First-principles data

- Ge1 Hg1 Se2, freestanding sheet, double layer, interlayer rotation 180°, Se–Se eclipsed across the interface: rev-vdW-DF2 interlayer binding energy of the bilayer 0.202 J m-2
- Au1 Co1 Fe2 in #47: GGA-PBE DOS near E_F (about ±0.4 eV) 0.827 states/eV per atom, spin polarisation in the vicinity of the Fermi level -56.38 %, maximum site-projected spin moment 2.706 Bohr magnetons
- C4 Ge1 Si1 Sn2 in #115, 1/1 superlattice: GGA-PBEsol mass per unit volume 6.009 g cm⁻³, mean nearest-neighbour distance 2.013 Å, lattice parameter a 3.344 Å, c lattice constant 9.541 Å, mean nearest-neighbour (NN) distance of silicon for a coordination number of 4 1.939 Å, mean nearest-neighbour (NN) distance of germanium for a coordination number of 4 1.999 Å
- Ga1 In3 S2 Se1 Te1 in #156, 1/1 superlattice: optB86b-vdW electron band mass 0.12 m₀